Computed values

According to r²SCAN ΔSCF on HSE06 geometries, an O atom (bonded to 2 Si at 1.66 to 1.67 Å and 1 La at 2.71 Å; 2.5 Å from the defect's centre; at the SiO2/HfO2 interface nearest the channel's upper face) at an O vacancy with added F (charge +1; at the SiO2/HfO2 interface nearest the channel's upper face) in a stack of La-doped HfO2/SiO2 on Si(001) (remark: atoms' shifts narrowly missed their lab check; one small model of the interface) has a core-level O 1s binding-energy shift (relative to the same atom without the defect) of 0.87 eV.
According to HSE06 ΔSCF on r²SCAN+rVV10 geometries, an O atom (in Cl2MoO2; bonded to Mo, and to Si of the surface) of reacted MoO2Cl2 (turned into Cl3MoO2 (with Cl from the slab, on Si)) on Si$_{0.5}$Ge$_{0.5}$(100)-(2×1) slab whose dimer atoms each carry one Cl (coverage 0.82 per nm²) (remark: not checked against measurements; one random arrangement of the alloy; other products may be lower; less sure, as electrons probably drifted into a level that the hole pulls down) has a core-level O 1s binding-energy shift (relative to O bonded to Mo in gaseous MoO2Cl2) of -1.61 eV.
According to r²SCAN ΔSCF, an O atom (neighbours Ga at 1.89 Å (which has 4 O), Ga at 1.92 Å (3 O), Ga at 1.98 Å (5 O); 2.08 Å from the defect) at an O vacancy with one H 2.4 Å away (charge -1; as H on metal; the missing O was bonded to 3 Ga; the metals nearest to the vacant site are Ga at 1.4 Å, Zn at 2.0 Å, Ga at 2.3 Å, Zn at 3.0 Å and Ga at 3.2 Å) in amorphous In-Ga-Zn oxide (In:Ga:Zn = 1:2:1) (remark: not checked against measurements; a learned potential made the glass; metals trap two of the electrons, and in HSE06 such forms are almost never as stable as charge +1; without the cell's charged background, about 0.2 eV higher per unit of positive charge) has a core-level O 1s binding-energy shift (relative to its element's mean in the defect-free film) of 0.31 eV.
According to LAK ΔSCF on r²SCAN geometries, an O atom (neighbours Ga at 1.77 Å (which has 4 O), Ga at 1.91 Å (4 O), Zn at 2.07 Å (4 O); 2.45 Å from the defect) at interstitial H (charge -1; as H on metal; nearest metals Zn at 1.7 Å, Ga at 1.7 Å, Zn at 2.5 Å, Zn at 2.9 Å and Zn at 3.1 Å) in amorphous In-Ga-Zn oxide (In:Ga:Zn = 1:3:6) (remark: not checked against measurements; a learned potential made the glass; usually not the lowest form at this charge; without the cell's charged background, about 0.2 eV higher per unit of positive charge) has a core-level O 1s binding-energy shift (relative to its element's mean in the defect-free film) of -0.40 eV.
According to r²SCAN ΔSCF, an O atom (bonded to 4 Hf at 2.08 to 2.50 Å; 2.6 Å from the defect's centre; 3.7 Å into the amorphous HfO2 from the electrode's outer plane) at interstitial O (1.4 Å outside the electrode's outer plane) in a stack of amorphous HfO2 between W(110) electrodes with 6.2 more O per nm² (remark: atoms' shifts narrowly missed their lab check; one small model of the interface; the stack has a lower, rebuilt form) has a core-level O 1s binding-energy shift (relative to the same atom without the defect) of 0.01 eV.
At the r²SCAN ΔSCF level, an O atom (neighbours Zn at 2.01 Å (which has 4 O), In at 2.13 Å (5 O), In at 2.16 Å (5 O), In at 2.23 Å (5 O); 2.6 Å from the defect) at an O vacancy holding two H (charge 0; as two H on metals; the missing O was bonded to 3 In and 1 Zn; nearest metals In at 2.0 Å, In at 2.1 Å, Zn at 2.5 Å, In at 2.6 Å and Zn at 3.2 Å) in amorphous In-Ga-Zn oxide (In:Ga:Zn = 2:1:3) (remark: not checked against measurements; a learned potential made the glass) shows a core-level O 1s binding-energy shift (relative to its element's mean in the defect-free film) of 0.06 eV.
According to HSE06 ΔSCF on r²SCAN geometries, an O atom (of a hydroxyl; neighbours Zn at 1.98 Å (which has 4 O), Zn at 2.15 Å (4 O), In at 2.16 Å (5 O); H at 0.979 Å; 0.98 Å from the defect) at interstitial H (charge -1; as a hydroxyl; nearest metals Zn at 2.3 Å, Zn at 2.4 Å, Zn at 2.5 Å, In at 2.9 Å and Zn at 2.9 Å) in amorphous 5:1:6 indium-gallium-zinc oxide (remark: a learned potential made the glass; it may ionize in a larger cell; metals trap two of the electrons, and in HSE06 such forms are almost never as stable as charge +1; includes a lasting rearrangement of the glass; without the cell's charged background, about 0.2 eV higher per unit of positive charge) has a core-level O 1s binding-energy shift (relative to its element's mean in the defect-free film) of 1.19 eV.
According to HSE06 ΔSCF on r²SCAN+rVV10 geometries, an O atom (bonded to C, and to Al of the surface; O-C 1.24 Å, O-surface Al 1.95 Å) of intact adsorbed dicobalt hexacarbonyl tert-butylacetylene on bare, unpassivated (0001) surface of the α polymorph of Al$_{2}$O$_{3}$ (coverage 0.73 per nm²) (remark: not checked against measurements; a bond of the surface opens; less sure, as electrons probably drifted into a level that the hole pulls down) has a core-level O 1s binding-energy shift (relative to O bonded to C in gaseous CCTBA) of -1.78 eV.
At the r²SCAN ΔSCF level, an O atom (neighbours Ga at 1.92 Å (which has 4 O), Zn at 1.95 Å (4 O), Ga at 2.00 Å (5 O), Ga at 2.01 Å (4 O); 2.87 Å from the defect) at an O vacancy (charge 0; the missing O was bonded to 2 Ga; nearest metals Ga at 1.7 Å, Ga at 1.7 Å, Zn at 2.7 Å, Ga at 2.9 Å and Zn at 3.1 Å) in amorphous 1:4:1 indium-gallium-zinc oxide (remark: not checked against measurements; a learned potential made the glass) shows a core-level O 1s binding-energy shift (relative to its element's mean in the defect-free film) of 0.59 eV.
According to r²SCAN ΔSCF on r²SCAN+rVV10 geometries, an O atom (bonded to C and Si, and to Hf of the surface) of intact adsorbed Si(OEt)4 on bare (001) surface of monoclinic HfO$_{2}$ (coverage 0.95 per nm²) (remark: not checked against measurements; the surface is metastable, as it has a lower form; partly dissociated, with a bond stretched by over 18%; at best metastable, as a reacted form is lower) has a core-level O 1s binding-energy shift (relative to O bonded to C and Si in gaseous Si(OEt)4) of 0.44 eV, an initial-state part of the O 1s shift (relative to O bonded to C and Si in gaseous Si(OEt)4) of 2.02 eV and a final-state (screening) part of the O 1s shift (relative to O bonded to C and Si in gaseous Si(OEt)4) of -1.58 eV.
At the HSE06 ΔSCF on r²SCAN geometries level, an O atom (neighbours Zn at 2.02 Å (which has 4 O), In at 2.12 Å (5 O), Zn at 2.16 Å (5 O), In at 2.19 Å (4 O); 2.85 Å from the defect) at an O vacancy (charge 0; the missing O was bonded to 2 In and 1 Zn; nearest metals Zn at 1.6 Å, In at 1.7 Å, In at 1.8 Å, In at 3.3 Å and Zn at 3.6 Å) in amorphous In-Zn mixed oxide with a molar In-to-Zn ratio of 1:2 (remark: not checked against measurements; a learned potential made the glass) shows a core-level O 1s binding-energy shift (relative to its element's mean in the defect-free film) of 0.29 eV.
At the HSE06 ΔSCF on r²SCAN geometries level, an O atom (of a hydroxyl; neighbours In at 2.23 Å (which has 6 O), In at 2.27 Å (6 O), In at 2.27 Å (6 O); H at 0.972 Å; 0.97 Å from the defect) at interstitial H (charge -1; as a hydroxyl; nearest metals In at 2.6 Å, In at 2.6 Å, Ga at 2.7 Å, In at 2.7 Å and Ga at 3.0 Å) in amorphous 3:2:1 indium-gallium-zinc oxide (remark: a learned potential made the glass; it may ionize in a larger cell; metals trap two of the electrons, and in HSE06 such forms are almost never as stable as charge +1; without the cell's charged background, about 0.2 eV higher per unit of positive charge) shows a core-level O 1s binding-energy shift (relative to its element's mean in the defect-free film) of 1.25 eV.
At the PBEsol ΔSCF on HSE06 geometries level, an O atom (bonded to 1 Al at 1.77 Å and 2 Zr at 1.96 to 2.62 Å; 1.5 Å from the defect's centre; 0.3 Å into the amorphous ZrO2 from the interface) at an O vacancy (charge +2; 1.1 Å into the amorphous Al2O3 from the interface) in a stack of amorphous ZrO2 on amorphous Al2O3 (remark: atoms' shifts narrowly missed their lab check; one small model of the interface) shows a core-level O 1s binding-energy shift (relative to the mean line inside the amorphous ZrO2 without the defect) of 0.89 eV, an initial-state part of the O 1s shift (relative to the mean line inside the amorphous ZrO2 without the defect) of 0.48 eV and a final-state (screening) part of the O 1s shift (relative to the mean line inside the amorphous ZrO2 without the defect) of 0.41 eV.
At the r²SCAN ΔSCF on HSE06 geometries level, an O atom (bonded to 4 La at 2.37 to 2.52 Å; 2.7 Å from the defect's centre; 3.1 Å into the amorphous La2O3 from the interface) at an O vacancy (charge +1; spin moment 1 μB; 3.5 Å into the amorphous La2O3 from the interface) in a stack of amorphous La2O3 on amorphous HfO2 (remark: atoms' shifts narrowly missed their lab check; one small model of the interface; the mean of any spin-split line) shows a core-level O 1s binding-energy shift (relative to the mean line inside the amorphous La2O3 without the defect) of 0.24 eV.
According to HSE06 ΔSCF, an O atom (bonded to 3 Al at 1.77 to 1.85 Å; 2.7 Å from the defect's centre; 2.4 Å into the amorphous Al2O3 from the interface) at an O vacancy (charge -1; spin moment 1 μB; at the interface) in a stack of orthorhombic Hf$_{0.5}$Zr$_{0.5}$O$_{2}$(100)/amorphous Al$_{2}$O$_{3}$ stack (remark: atoms' shifts narrowly missed their lab check; one small model of the interface; the alloy is an ordered stand-in; the mean of any spin-split line; includes this model's interface dipole) has a core-level O 1s binding-energy shift (relative to the mean line inside the orthorhombic Hf0.5Zr0.5O2 without the defect) of 0.15 eV.
At the r²SCAN ΔSCF level, an O atom (neighbours Zn at 1.90 Å (which has 4 O), In at 2.07 Å (4 O), In at 2.10 Å (6 O); 3.11 Å from the defect) at an O vacancy holding two H (charge 0; as two H on metals; the missing O was bonded to 3 In and 1 Zn; nearest metals In at 2.0 Å, In at 2.1 Å, In at 2.4 Å, Zn at 2.7 Å and In at 3.3 Å) in amorphous In-Zn oxide (In:Zn = 2:1) (remark: not checked against measurements; a learned potential made the glass) shows a core-level O 1s binding-energy shift (relative to its element's mean in the defect-free film) of -0.30 eV.
According to PBEsol ΔSCF on HSE06 geometries, an O atom (bonded to 2 Al at 1.82 to 1.91 Å and 1 Ga at 1.95 Å; 3.6 Å from the defect's centre; 1.2 Å into the amorphous Al2O3 from the interface) at a Ga dangling bond (backed by two As and one O) with added Cl (charge 0; 0.2 Å into the GaAs from the interface) in a stack of Al$_{2}$O$_{3}$/Ga-terminated GaAs(001) (remark: atoms' shifts narrowly missed their lab check; one small model of the interface) has a core-level O 1s binding-energy shift (relative to the mean line inside the amorphous Al2O3 without the defect) of -0.70 eV, an initial-state part of the O 1s shift (relative to the mean line inside the amorphous Al2O3 without the defect) of 0.20 eV and a final-state (screening) part of the O 1s shift (relative to the mean line inside the amorphous Al2O3 without the defect) of -0.90 eV.
According to RPBE ΔSCF on r²SCAN+rVV10 geometries, an O atom (bonded to C, and to Cu of the surface) of intact adsorbed HCOOH on clean (100) surface of copper (coverage 0.99 per nm²) (remark: not checked against measurements) has a core-level O 1s binding-energy shift (relative to O bonded to C in gaseous HCOOH, after adding the adsorbate-free surface's work function) of -2.15 eV.
At the r²SCAN ΔSCF on r²SCAN+rVV10 geometries level, an O atom (in C4H10O2Sb; bonded to C and Sb; one of 2 alike) of the adsorbed product of the step Si-H* + Sb(OEt)3 → Si-Sb(OEt)2* + EtOH on Si(100)-(2×1) with the dangling bond of every dimer atom saturated by one H (coverage 0.85 per nm²) (remark: not checked against measurements; the product may have lower forms; less sure, as electrons probably drifted into a level that the hole pulls down) shows a core-level O 1s binding-energy shift (relative to O bonded to C and Sb in gaseous Sb(OEt)3) of -1.28 eV and a final-state (screening) part of the O 1s shift (relative to O bonded to C and Sb in gaseous Sb(OEt)3) of -1.56 eV.
According to LAK ΔSCF on r²SCAN geometries, an O atom (neighbours Ga at 1.86 Å (which has 4 O), Ga at 1.88 Å (4 O), Ga at 1.99 Å (5 O)) in amorphous Ga-Zn mixed oxide with a molar Ga-to-Zn ratio of 1:1 (defect-free, quenched sample 6) (remark: not checked against measurements; a learned potential made the glass) has a core-level O 1s binding-energy shift (relative to its element's mean in the defect-free film) of 0.27 eV.
At the HSE06 ΔSCF on r²SCAN geometries level, an O atom (neighbours Ga at 1.94 Å (which has 3 O), Zn at 2.01 Å (4 O), Ga at 2.03 Å (4 O), Ga at 2.05 Å (5 O); 2.3 Å from the defect) at an O vacancy (charge 0; the missing O was bonded to 3 Ga; nearest metals Ga at 1.5 Å, Ga at 1.6 Å, Ga at 2.1 Å, Ga at 3.6 Å and Ga at 3.7 Å) in amorphous Ga-Zn mixed oxide with a molar Ga-to-Zn ratio of 5:1 (remark: not checked against measurements; a learned potential made the glass) shows a core-level O 1s binding-energy shift (relative to its element's mean in the defect-free film) of -0.07 eV.
According to r²SCAN ΔSCF on HSE06 geometries, an O atom (bonded to 2 Si at 1.61 to 1.67 Å with an angle of 131°; 3.1 Å from the defect's centre; 1.5 Å into the amorphous SiO2 from the interface) at a Si dangling bond (backed by two Si and one Ge, a centre of the Pb family) (charge -1; 0.7 Å into the Si0.75Ge0.25 from the interface) in a stack of SiO2 on Si0.75Ge0.25(001) strained to Si (remark: atoms' shifts narrowly missed their lab check; one small model of the interface; the alloy is an ordered stand-in) has a core-level O 1s binding-energy shift (relative to the mean line inside the amorphous SiO2 without the defect) of -1.50 eV.
At the RPBE ΔSCF on r²SCAN+rVV10 geometries level, an O atom (in C4H10O3P; bonded to H and P) of reacted BuPO3H2 (split into C4H10O3P (on Ti) and H (on Ti)) on clean TiN(100) slab (coverage 0.56 per nm²) (remark: not checked against measurements; other products may be lower; the hole is probably overscreened in this small cell) shows a core-level O 1s binding-energy shift (relative to O bonded to H and P in gaseous BuPO3H2, after adding the adsorbate-free surface's work function) of -4.33 eV.
At the HSE06 ΔSCF level, an O atom (bonded to 3 Si at 1.74 to 1.81 Å; 4.7 Å from the defect's centre; 5.6 Å into the amorphous SiO2 from the interface at the C face (000-1) of 4H-SiC) at an O vacancy (charge +2; 2.5 Å into the amorphous SiO2 from the interface at the C face (000-1) of 4H-SiC) in a stack of SiO2 on the polar faces of 4H-SiC (remark: atoms' shifts narrowly missed their lab check; one small model of the interface; atoms move off their sites; not converged with the cell's size) shows a core-level O 1s binding-energy shift (relative to the same atom without the defect) of 3.04 eV.
According to HSE06 ΔSCF on r²SCAN+rVV10 geometries, an O atom (bonded to Ru, and to Ga of the surface; one of 2 alike) of intact adsorbed RuO4 on clean GaAs(110) slab (coverage 0.74 per nm²) (remark: not checked against measurements; partly dissociated, with a bond stretched by over 18%; a bond of the surface opens) has a core-level O 1s binding-energy shift (relative to O bonded to Ru in gaseous RuO4) of -5.01 eV.
At the PBEsol ΔSCF on r²SCAN geometries level, the point defect $\mathrm{Ag_{Zr}}$ in m-ZrO$_{2}$ (charge -3, atom: O with 2 Zr at 1.95 to 2.05 Å and 1 Ag at 2.26 Å, 2.3 Å from the defect) (remark: such values missed their lab check) shows a core-level O 1s binding-energy shift (relative to the same site in the perfect crystal) of -1.02 eV and a core-level O 1s binding-energy shift (relative to the mean over O's sites in the perfect crystal) of -1.25 eV.
At the HSE06 ΔSCF level, an O atom (bonded to 2 Si at 1.60 to 1.66 Å with an angle of 138°; 1.6 Å from the defect's centre; 0.8 Å into the Si from the interface) at a Si dangling bond (backed by two Si and one O) (charge +1; 1.7 Å into the Si from the interface) in a stack of SiO$_{2}$ on (001) silicon (remark: atoms' shifts narrowly missed their lab check; one small model of the interface; includes this model's interface dipole) shows a core-level O 1s binding-energy shift (relative to the mean line inside the amorphous SiO2 without the defect) of -0.56 eV.
At the PBEsol ΔSCF on HSE06 geometries level, an O atom (bonded to 3 Si at 1.75 to 1.86 Å; 4.3 Å from the defect's centre; 0.1 Å into the amorphous SiO2 from the Si/SiO2 interface at the channel's lower face) at an O vacancy (charge +2; 1.7 Å into the amorphous SiO2 from the SiO2/Hf0.5Zr0.5O2 interface nearest the channel's lower face) in a stack of Hf$_{0.5}$Zr$_{0.5}$O$_{2}$/SiO$_{2}$ (IL)/Si(001) (remark: atoms' shifts narrowly missed their lab check; one small model of the interface) shows a core-level O 1s binding-energy shift (relative to the mean line inside the amorphous SiO2 on the channel's upper face without the defect) of 0.97 eV, an initial-state part of the O 1s shift (relative to the mean line inside the amorphous SiO2 on the channel's upper face without the defect) of 2.17 eV and a final-state (screening) part of the O 1s shift (relative to the mean line inside the amorphous SiO2 on the channel's upper face without the defect) of -1.20 eV.
At the r²SCAN ΔSCF on r²SCAN+rVV10 geometries level, an O atom (in C3H10AlN2O; bonded to C and Al; accepting 2 H bonds from N) of the adsorbed product of the step N-AlMe(OiPr)* + N2H4 → N-Al(OiPr)(NHNH2)* + CH4 (earlier: AlMe2(OiPr) monomer binds at N-H and loses Me as CH4) on (10-10) surface of AlN with one NH$_{2}$ group bound to each outermost aluminum atom and one hydrogen atom to each outermost nitrogen atom (coverage 1.08 per nm²) (remark: not checked against measurements; the product may have lower forms) shows a core-level O 1s binding-energy shift (relative to O bonded to C and Al in gaseous AlMe2(OiPr)) of -1.62 eV, an initial-state part of the O 1s shift (relative to O bonded to C and Al in gaseous AlMe2(OiPr)) of -0.46 eV and a final-state (screening) part of the O 1s shift (relative to O bonded to C and Al in gaseous AlMe2(OiPr)) of -1.16 eV.
At the LAK ΔSCF on r²SCAN geometries level, an O atom (bonded to 2 Ta at 1.87 to 1.92 Å with an angle of 157°; 3.4 Å from the defect's centre; 5.2 Å into the amorphous Ta2O5 from the electrode's outer plane) at N on O's site (2.0 Å into the amorphous Ta2O5 from the electrode's outer plane) in a stack of amorphous Ta2O5 between TiN(001) electrodes with 5.2 more O per nm² (remark: atoms' shifts narrowly missed their lab check; one small model of the interface; the shift's zero is unsure by a few tenths of an eV) shows a core-level O 1s binding-energy shift (relative to the mean line 3 to 5.5 Å from the metal in the amorphous Ta2O5 without the defect) of -0.15 eV.
At the r²SCAN ΔSCF on r²SCAN+rVV10 geometries level, an O atom (in HO2; bonded to H and O, and to Ga of the surface; donating an H bond to N) of reacted H2O2 (split into HO2 (on Ga) and H (on N)) on clean GaN(10-10) slab (coverage 1.01 per nm²) (remark: not checked against measurements; other products may be lower; less sure, as electrons probably drifted into a level that the hole pulls down) shows a core-level O 1s binding-energy shift (relative to O bonded to H and O in gaseous H2O2) of -2.23 eV and a final-state (screening) part of the O 1s shift (relative to O bonded to H and O in gaseous H2O2) of -3.27 eV.
At the PBEsol ΔSCF on HSE06 geometries level, an O atom (bonded to 2 Si at 1.64 to 1.66 Å and 1 Hf at 2.64 Å; 3.7 Å from the defect's centre; 1.1 Å into the amorphous SiO2 from the interface) at an O vacancy with added 2 H (charge 0; 0.3 Å into the amorphous SiO2 from the interface) in a stack of monoclinic HfO2(001) on amorphous SiO2 (remark: atoms' shifts narrowly missed their lab check; one small model of the interface; atoms move off their sites) shows a core-level O 1s binding-energy shift (relative to the same atom without the defect) of 1.78 eV, an initial-state part of the O 1s shift (relative to the same atom without the defect) of 1.38 eV and a final-state (screening) part of the O 1s shift (relative to the same atom without the defect) of 0.40 eV.